{"formula": "gas-phase dissociative ionization e⁻ + Ti(NMe2) → Ti⁺ + NMe2 + 2 e⁻", "xc": "r2SCAN-D4//ωB97X-D3(BJ)", "remark": "not checked against measurements; a ground state's spin is unsure", "reaction threshold energy from thermochemistry at 0 K [eV]": 9.59}
{"formula": "GaAs", "sg": "F-43m", "case": "As knock-on, primary knock-on atom with 4 bonds to Ga, given 22.6 eV of kinetic energy along [-0.2 -1 -0.57], 29° from head-on with a bonded neighbor, aimed 1.2 Å wide of the Ga atom 2.1 Å ahead, one 144-atom simulation at 0 K", "xc": "r2SCAN molecular dynamics", "kinetic energy of the primary knock-on atom at 5.76 fs [eV]": 21.30, "kinetic energy of the primary knock-on atom at 8.83 fs [eV]": 19.29, "kinetic energy of the primary knock-on atom at 12.08 fs [eV]": 16.17, "kinetic energy of the primary knock-on atom at 17.65 fs [eV]": 11.20, "kinetic energy of the primary knock-on atom at 26.4 fs [eV]": 9.58, "kinetic energy of the primary knock-on atom at 40.6 fs [eV]": 7.41}
{"formula": "orthorhombic (Pca2_1) Hf0.5Zr0.5O2(001) ferroelectric capacitor with Ti-terminated TiN(111) electrodes at zero bias", "case": "8 cation planes thick, ordered alloy, rock-salt TiN strained to fit the film, abrupt single-domain model, polarization counted from cubic fluorite, with 1/2 F added for each outermost cation at its top interface, polarized away from the top interface, planes counted from the interface that the polarization points away from", "xc": "r2SCAN+rVV10", "remark": "not checked against measurements", "local density of states at the Fermi energy in cation plane 1 [per eV per cation]": 0.074, "local density of states at the Fermi energy in cation plane 2 [per eV per cation]": 0.0084, "local density of states at the Fermi energy in cation plane 3 [per eV per cation]": 0.0012, "local density of states at the Fermi energy in cation plane 4 [per eV per cation]": 0.00053, "local density of states at the Fermi energy in cation plane 5 [per eV per cation]": 0.0024, "local density of states at the Fermi energy in cation plane 6 [per eV per cation]": 0.025}
{"formula": "corundum (Al2O3)", "case": "substitutional rhodium impurity at the aluminum site, M_tot = 2 μ_B at q = +2, M_tot = 1 μ_B at q = +1", "xc": "DD-r2SCAN", "configuration-coordinate difference ΔQ between the q = +2 and q = +1 equilibrium geometries [amu^½ Å]": 1.10, "largest atom displacement on changing charge state, +2/+1 [Å]": 0.13}
{"formula": "β-Ga2O3", "sg": "C2/m", "case": "Cr on Ga's site, charge +2, spin 1/2, on the Ga site with 4 O at a mean 1.84 Å, about Cs symmetry", "xc": "r2SCAN on HSE06 geometries", "total spin population on the Cr atoms [electrons]": 0.98, "total spin population on the Ga atoms [electrons]": 0.03, "total spin population on the O atoms [electrons]": -0.01}
{"formula": "MgO", "xc": "HSE06", "isotropic on-site force constant of O [eV/Å²]": 12.8}
{"formula": "RhAl", "sg": "Pm-3m", "case": "Cl bound to the Rh vacancy, chlorine with 8 Al and 5 Rh in its coordination shell", "xc": "RPBE on rescaled r2SCAN geometries", "remark": "not checked against measurements; the small cell strains the interstitial, raising its energy", "interstitial Cl–vacancy binding energy without zero-point correction (positive = attractive) [eV]": 4.00, "energy released when the vacancy captures an interstitial Cl atom (positive if exothermic, with r²SCAN zero-point correction) [eV]": 4.04}
{"formula": "BaTiO3", "sg": "P4mm", "case": "tetragonal perovskite structure, in tension along [001], other stresses relaxed", "xc": "r2SCAN", "remark": "in r2SCAN the structure is unstable, or nearly so, even before it's strained; the structure may change to another form before the highest stress", "true stress in tension at 55% strain [GPa]": 19.1, "true stress in tension at 57.5% strain [GPa]": 18.2}
{"formula": "single gas-phase pair of neutral Ge and In atoms", "case": "b = 0 trajectory on the lowest electronic state found, as a function of relative translational energy", "xc": "scalar-relativistic LDA", "remark": "not checked against measurements", "r_min at 1 eV [Å]": 1.887, "r_min at 3 eV [Å]": 1.785, "r_min at 10 eV [Å]": 1.597, "r_min at 30 eV [Å]": 1.372, "r_min at 100 eV [Å]": 1.113, "r_min at 300 eV [Å]": 0.886}
{"formula": "amorphous In-Ga-Zn oxide (In:Ga:Zn = 10:1:1)", "case": "O atom (bonded to 3 In and 1 Zn at 2.10 to 2.25 Å), defect-free, quenched sample 3", "xc": "r2SCAN", "remark": "such values missed their lab check; a learned potential made the glass", "oxygen-17 quadrupolar coupling C_Q [MHz]": 2.71, "electric field gradient asymmetry parameter": 0.88}
{"formula": "surface of amorphous InGaZnO4, initially clean, on which O atoms at an areal density of 3.4 nm⁻² have each been replaced with 2 F", "case": "removal of one surface atom as ZnF2(g), surface unit cell of 1.16 nm²", "xc": "rev-vdW-DF2//r2SCAN+rVV10", "remark": "not checked against measurements; a rebuilt layer, which a real surface needn't reach; an upper bound; one patch of a glass that a learned potential made", "removal energy at the easiest site found, with any ligands taken from the surface [eV]": 3.25}
{"formula": "the gas-phase ion-pair formation e⁻ + GeHF2Cl → GeHF2⁺ + Cl⁻ + e⁻", "xc": "PBE0-D3(BJ)//ωB97X-D3(BJ)", "remark": "not checked against measurements", "reaction threshold energy from thermochemistry at 0 K [eV]": 9.56}
{"formula": "loss of OH from gas-phase W(OH)3⁺ to form W(OH)2⁺", "xc": "ωB97M-V//ωB97X-D3(BJ)", "remark": "not checked against measurements", "0 K dissociation energy [eV]": 5.09}
{"formula": "lead vacancy point defect sitting on the 180° wall between ferroelectric domains, wall plane (110), in the tetragonal phase of PbTiO3", "case": "a and b locked to those of SrTiO3, defect with q = -2 at (0, 0, 0) (non-polar parent cell, fractional), A_wall = 91 Å² per defect", "xc": "HSE06 on r2SCAN+rVV10 geometries", "remark": "not checked against measurements; uncorrected for its images' field, which can attract the wall; may not be converged with the cell's length", "energy barrier for the domain wall to step through the defect in the easier direction [eV]": 0.326, "energy barrier for the domain wall to step through the defect in the harder direction [eV]": 0.326, "overall activation energy for the domain wall to cross the defect, easier direction [eV]": 0.549, "ΔE_barrier for the DW to pass the defect, overall, harder direction [eV]": 0.550}
{"formula": "atomic F adsorbed on Ir(111), with a quarter layer of O in fcc hollows (2×2)", "case": "coverage 0.98 per nm²", "xc": "RPBE", "remark": "not checked against measurements", "adsorption energy (negative if bound) [eV]": -3.29, "adsorption energy per half F2 molecule consumed, free F2 as reference [eV]": -2.31}
{"formula": "a free-standing (001) film of 6 cation layers cut from tetragonal (P42/nmc) ZrO2", "case": "indexed on a 3.6 × 3.6 × 5.2 Å cell, at -3% biaxial strain, bare", "xc": "r2SCAN+rVV10", "remark": "not checked against measurements", "mean cation–anion bond length in cation layer 1 (numbered from the surface, average of the two faces) [Å]": 2.032, "mean cation–anion bond length in cation layer 2 (numbered from the surface, average of the two faces) [Å]": 2.092, "mean cation–anion bond length in cation layer 3 (numbered from the surface, average of the two faces) [Å]": 2.110}
{"formula": "monoclinic (P21/c) Hf0.5Zr0.5O2 with Ge on 6.25% of the cation sites", "case": "clamped to the polar phase's (001) plane at -1% biaxial strain, in its own lowest orientation, one quasi-random Hf15Zr15Ge2O64 cell", "xc": "HSE06 on r2SCAN+rVV10 geometries", "remark": "not checked against measurements", "highest occupied state relative to that of the polar Pca2_1 film (anion alignment) [eV]": 0.09, "E_CBM − E_CBM(polar Pca21 film), aligned at the anions [eV]": -0.29}
{"formula": "parallel bilayer of boron phosphide on WS2 in AbA Ca stacking", "case": "sites labeled bottom to top, uppercase for anions and lowercase for cations, strained to the same lattice parameter", "xc": "HSE06 on r2SCAN+rVV10 geometries", "remark": "not checked against measurements", "Ev(K) vs. top-surface vacuum level [eV]": -5.430, "layer-resolved VBM weight (layer 1, numbered bottom to top) [%]": 6, "layer-resolved VBM weight (layer 2, numbered bottom to top) [%]": 94, "K-valley conduction band edge Ec relative to the vacuum level on the upper side [eV]": -4.088, "share of the CBM partial charge density in layer 1 from the bottom [%]": 4, "share of the CBM partial charge density in layer 2 from the bottom [%]": 96}
{"formula": "single gas-phase pair of neutral Se and Os atoms", "case": "screened-to-unscreened ratio of the internuclear potential, for the lowest state found", "xc": "scalar-relativistic r2SCAN", "remark": "not checked against measurements; lacks spin-orbit coupling, which matters here", "screening function at r = 1.1 Å": 0.00373, "screening function at r = 1.2 Å": 0.00251, "screening function at r = 1.3 Å": 0.00165, "screening function at r = 1.4 Å": 0.00105, "screening function at r = 1.5 Å": 0.000622, "screening function at r = 1.6 Å": 0.000327}
{"formula": "gaseous SiMe(OMe)2", "case": "name: dimethoxo(methyl)silicon", "xc": "ωB97X-D3(BJ)", "ZPE [eV]": 3.327}
{"formula": "reaction [Zr(O2)(OH)2(H2O)2] + H2O2 ⇌ [Zr(O2)2(H2O)4] in aqueous solution", "case": "ligand, in any protonation state: peroxide", "xc": "LC-ωPBE-D3(BJ)/SMD//B3LYP-D4 with no outer waters", "remark": "not checked against measurements, and ωB97M-V/SMD's mean absolute error on binding constants is 8.1 log units", "log Keq at 25 °C": -0.1}
{"formula": "Cl at the Σ11 (332)[1-10] symmetric tilt grain boundary in bcc Mo", "case": "interstitial, 4.3 solute atoms per nm²", "xc": "r2SCAN", "d_min(Cl-Mo) [Å]": 2.24, "q_Bader(Cl solute) [e]": -0.94, "expansion normal to the boundary relative to the clean boundary [Å]": 0.35}
{"formula": "bare TiN(100)", "case": "reaction WF6 → WF6* (between the inhibitors) at a full inhibitor layer of aniline (bound by aniline → C6H6N* + ½ H2; 4.5 per nm²), less one molecule per cell,, 1.78 nm² cell", "xc": "rev-vdW-DF2//r2SCAN+rVV10", "remark": "not checked against measurements; the top may be a constrained point on the way into the layer", "transition-state level, with the zero of energy at the separated reactants [eV]": -0.33}
{"formula": "3C-SiC", "sg": "F-43m", "case": "O on C's site next to P on Si's site, in its lowest form at each charge", "xc": "HSE06", "remark": "the pair may not be bound; not checked against measurements", "lowest of the three principal elastic dipole components, charge +3, Fermi level pinned to the VBM (positive = lattice dilation) [eV]": -7.0, "second-largest principal value of the elastic dipole tensor Pij at q = +3 with the Fermi level at the valence band edge (positive sign for expansion) [eV]": -7.0, "largest eigenvalue of the defect force-dipole tensor at charge +3, with the Fermi level at the valence band edge (positive when the defect expands the lattice) [eV]": 6.5}
{"formula": "ZrSiO4", "sg": "I4_1/amd", "case": "substitutional lanthanum impurity at the silicon site", "xc": "r2SCAN", "nearest-neighbor La-O distance (charge state -1) [Å]": 2.13, "off-center displacement of La (charge state -1) [Å]": 0.84}
{"formula": "gas-phase dissociation CuCp(PMe3) → CuCp + PMe3", "xc": "r2SCAN-D4//ωB97X-D3(BJ)", "remark": "not checked against measurements", "bond dissociation energy (BDE) at 0 K [eV]": 2.65}
{"formula": "Σ99 (771)[1-10] symmetric tilt grain boundary in fcc Ag", "xc": "r2SCAN", "remark": "this method missed its lab check; a lower structure may exist; may depend on the cell's size", "grain boundary energy (γgb) [J/m²]": 0.358, "excess volume per unit area [Å]": 0.12}
{"formula": "process InBrI(g) + e⁻ → InBr(g) + I⁺(g) + 2e⁻", "xc": "B2GP-PLYP-D3(BJ)//ωB97X-D3(BJ)", "remark": "not checked against measurements", "reaction threshold energy from thermochemistry at 0 K [eV]": 11.16}
{"formula": "splitting of the silicon–nitrogen bond of Si(NH2)2-NH in the Si(NH2)2NH(SiH2NH)2 ring, a molecular model of silicon nitride, on reaction with OH⁻ in water", "case": "microsolvated by 3 extra waters, 1 mol/L etchant, associative route", "xc": "ωB97M-V/SMD//B3LYP-D4", "remark": "this method missed its lab check", "electronic energy of the reactant complex relative to the isolated reactants [kJ mol⁻¹]": -37.3, "ΔE_elec of TS1 (Si-O formation) vs. separated reactants [kJ mol⁻¹]": -12.8, "ΔEel (separated reactants → INT1 adduct) [kJ mol⁻¹]": -50.8, "electronic energy of the second transition state (hydrogen transfer) with respect to the isolated reactants [kJ mol⁻¹]": -28.2, "electronic energy of the addition intermediate Int2 relative to the separated-reactant asymptote [kJ mol⁻¹]": -60.3, "electronic energy of the third saddle point (H transfer) relative to the separated-reactant limit [kJ mol⁻¹]": -10.2}
{"formula": "the gas-phase dissociation BeS → Be + S", "xc": "CCSD(T)//ωB97X-D3(BJ)", "remark": "not checked against measurements", "bond dissociation energy (BDE) at 0 K [eV]": 3.17}
{"formula": "coherent epitaxial Au film on Pd(111)", "case": "θ = 2 ML", "xc": "r2SCAN+rVV10", "remark": "the program warned about an electronic state; the slab's magnetism may be an artefact", "work function [eV]": 5.38, "shortest distance between the first layer and substrate Pd atoms [Å]": 2.85, "Bader charge per atom in the first layer [e]": 0.00, "magnitude of the Hirshfeld spin moment per top-layer atom [μ_B]": 0.01, "d-band center of the topmost atomic layer (EF = 0) [eV]": -3.81}
{"formula": "polar orthorhombic (Pca21) Hf0.5Zr0.5O2 with Ce on 6.25% of the cation sites", "case": "(001) film at 0% biaxial strain, one quasi-random Hf15Zr15Ce2O64 cell", "xc": "r2SCAN+rVV10", "remark": "not checked against measurements", "average clamped static dielectric constant": 24.1, "static dielectric constant perpendicular to the film plane at constant strain": 25.5, "mean high-frequency relative permittivity": 5.03, "static dielectric tensor component ε11 at fixed strain, with 1 along the long axis a": 21.0, "constant-strain static dielectric constant, b-axis component": 25.8, "clamped static relative permittivity along the polar axis c": 25.5}